With r2SCAN+rVV10, we obtain for As2 B1 Cs2 Na1 (Immm, orthorhombic) a lowest optical phonon frequency ω_opt(Γ) of 36 1/cm and a maximum phonon frequency ω_max at Γ (with NAC) of 1009 1/cm.

Calculations on Au3 H7 Li2 V8 (I-4m2, tetragonal) with GGA-PBEsol yield a lowest optical phonon frequency ω_opt(Γ) of 38 1/cm, a highest Γ-point phonon frequency without LO–TO splitting of 1572 1/cm and a ν(H) for oscillation in unison with its own images of 1384 1/cm.

Calculations on Ba4 Cl6 O1 (P63mc, hexagonal) with r2SCAN+rVV10 yield a lowest optical phonon frequency ω_opt(Γ) of 46 1/cm, a maximum phonon frequency ω_max at Γ (with NAC) of 375 1/cm and a mean polar phonon frequency of 137 1/cm.

Calculations on ordered LuSBr0.5Cl0.5 (Pmm2, orthorhombic) with r2SCAN+D4 yield a lowest optical phonon frequency ω_opt(Γ) of 58 1/cm and a maximum phonon frequency ω_max at Γ (with NAC) of 350 1/cm.

Calculations on C2 N2 S2 Sr1 (C2/m, monoclinic) with r2SCAN+rVV10 yield a lowest optical phonon frequency ω_opt(Γ) of 80 1/cm and a maximum phonon frequency ω_max at Γ (with NAC) of 2151 1/cm.

Calculations on Na2HgSe2 (Ibam) with r2SCAN+rVV10 yield a lowest optical phonon frequency ω_opt(Γ) of 18 1/cm and a maximum phonon frequency ω_max at Γ (with NAC) of 224 1/cm.

With r2SCAN+rVV10, we obtain for Au1 Na1 S2 (C2/m, monoclinic) a lowest optical phonon frequency ω_opt(Γ) of 109 1/cm and a maximum phonon frequency ω_max at Γ (with NAC) of 363 1/cm.

Calculations on Au1 Na1 S1 (Cmcm, orthorhombic) with r2SCAN+rVV10 yield a lowest optical phonon frequency ω_opt(Γ) of 42 1/cm and a maximum phonon frequency ω_max at Γ (with NAC) of 358 1/cm.

Calculations on Bi2 Cs2 Pb1 Te5 (R3m, rhombohedral) with r2SCAN+rVV10 yield a lowest optical phonon frequency ω_opt(Γ) of 20 1/cm, a maximum phonon frequency ω_max at Γ (with NAC) of 142 1/cm and a mean polar phonon frequency of 59 1/cm.

Calculations on Na1 O3 Pa1 (R3c, rhombohedral) with r2SCAN+rVV10 yield a lowest optical phonon frequency ω_opt(Γ) of 116 1/cm and a maximum phonon frequency ω_max at Γ (with NAC) of 791 1/cm.

Calculations on PbCl2 (P-3m1) with r2SCAN+rVV10 yield a lowest optical phonon frequency ω_opt(Γ) of 81 1/cm, a maximum phonon frequency ω_max at Γ (with NAC) of 208 1/cm and a smallest eigenvalue of the total (electronic + ionic) static dielectric tensor of 4.54.

Calculations on Bi1 Br1 Se1 (Pnma, orthorhombic) with r2SCAN+rVV10 yield a lowest optical phonon frequency ω_opt(Γ) of 23 1/cm, a maximum phonon frequency ω_max at Γ (with NAC) of 196 1/cm and a mean polar phonon frequency of 56 1/cm.

Calculations on Br2 Pb2 Se1 (Pnma, orthorhombic) with r2SCAN+rVV10 yield a lowest optical phonon frequency ω_opt(Γ) of 18 1/cm, a maximum phonon frequency ω_max at Γ (with NAC) of 167 1/cm and a mean polar phonon frequency of 41 1/cm.

With r2SCAN+rVV10, we obtain for Hf2Te4O11Cl2 (P-1) a lowest optical phonon frequency ω_opt(Γ) of 47 1/cm, a maximum phonon frequency ω_max at Γ (with NAC) of 948 1/cm and a smallest eigenvalue of the total (electronic + ionic) static dielectric tensor of 10.30.

Calculations on H4 Li1 Ni3 (Pm-3m, cubic) with GGA-PBE yield a lowest optical phonon frequency ω_opt(Γ) of 170 1/cm and a highest Γ-point phonon frequency without LO–TO splitting of 1182 1/cm.

Calculations on Be2AlF7 (P63/m) with r2SCAN+rVV10 yield a lowest optical phonon frequency ω_opt(Γ) of 63 1/cm and a maximum phonon frequency ω_max at Γ (with NAC) of 983 1/cm.

With r2SCAN+rVV10, we obtain for Al1 Hg1 S2 (C2/m, monoclinic) a lowest optical phonon frequency ω_opt(Γ) of 41 1/cm and a maximum phonon frequency ω_max at Γ (with NAC) of 512 1/cm.

With r²SCAN, we obtain for H3 Ni1 Sr1 (Pm-3m, cubic) a lowest optical phonon frequency ω_opt(Γ) of 157 1/cm and a highest Γ-point phonon frequency without LO–TO splitting of 1056 1/cm.

Calculations on chalcopyrite CaGeN2 with r2SCAN+rVV10 yield a lowest optical phonon frequency ω_opt(Γ) of 150 1/cm, a maximum phonon frequency ω_max at Γ (with NAC) of 828 1/cm and a mean polar phonon frequency of 216 1/cm.

With r2SCAN+rVV10, we obtain for hexagonal BaI2 a lowest optical phonon frequency ω_opt(Γ) of 37 1/cm, a maximum phonon frequency ω_max at Γ (with NAC) of 130 1/cm and a mean polar phonon frequency of 52 1/cm.

Calculations on As1 O3 Sb1 (Cc, monoclinic) with r2SCAN+rVV10 yield a lowest optical phonon frequency ω_opt(Γ) of 53 1/cm and a maximum phonon frequency ω_max at Γ (with NAC) of 807 1/cm.

Calculations on Cd2 Sb2 Sr1 (P-3m1, trigonal) with r2SCAN+rVV10 yield a lowest optical phonon frequency ω_opt(Γ) of 46 1/cm, a maximum phonon frequency ω_max at Γ (with NAC) of 164 1/cm and a mean polar phonon frequency of 124 1/cm.

Calculations on LiZnGa (P63/mmc) with r²SCAN yield a lowest optical phonon frequency ω_opt(Γ) of 57 1/cm and a highest Γ-point phonon frequency without LO–TO splitting of 369 1/cm.

Calculations on ordered K1.5Na0.5AuAs (P21/m, monoclinic) with r2SCAN+rVV10 yield a lowest optical phonon frequency ω_opt(Γ) of 30 1/cm and a maximum phonon frequency ω_max at Γ (with NAC) of 234 1/cm.

With r2SCAN+rVV10, we obtain for Cs2PdI2Br4 (I4/mmm) a lowest optical phonon frequency ω_opt(Γ) of 29 1/cm and a highest Γ-point phonon frequency without LO–TO splitting of 254 1/cm.

With r2SCAN+rVV10, we obtain for K3AuPo2 (R-3c) a lowest optical phonon frequency ω_opt(Γ) of 36 1/cm and a maximum phonon frequency ω_max at Γ (with NAC) of 170 1/cm.

Calculations on Na6ZnS4 (P63mc) with r2SCAN+rVV10 yield a lowest optical phonon frequency ω_opt(Γ) of 81 1/cm, a maximum phonon frequency ω_max at Γ (with NAC) of 333 1/cm and a mean polar phonon frequency of 190 1/cm.

With GGA-PBE, we obtain for Li3 Pt1 Si1 (R3m, rhombohedral) a lowest optical phonon frequency ω_opt(Γ) of 187 1/cm and a highest Γ-point phonon frequency without LO–TO splitting of 479 1/cm.

With r²SCAN, we obtain for Be1 H1 Pd3 (P4/mmm, tetragonal) a lowest optical phonon frequency ω_opt(Γ) of 81 1/cm and a highest Γ-point phonon frequency without LO–TO splitting of 447 1/cm.

With r2SCAN+rVV10, we obtain for Cs1 Te3 Tl1 (Imm2, orthorhombic) a lowest optical phonon frequency ω_opt(Γ) of -34 1/cm and a maximum phonon frequency ω_max at Γ (with NAC) of 152 1/cm.

With r2SCAN+rVV10, we obtain for O4 S1 Sn1 (P21/m, monoclinic) a lowest optical phonon frequency ω_opt(Γ) of 39 1/cm, a maximum phonon frequency ω_max at Γ (with NAC) of 1225 1/cm and a smallest eigenvalue of the total (electronic + ionic) static dielectric tensor of 6.94.

With r2SCAN+rVV10, we obtain for I3 Sb1 (C2/m, monoclinic) a lowest optical phonon frequency ω_opt(Γ) of 22 1/cm, a maximum phonon frequency ω_max at Γ (with NAC) of 197 1/cm and a mean polar phonon frequency of 44 1/cm.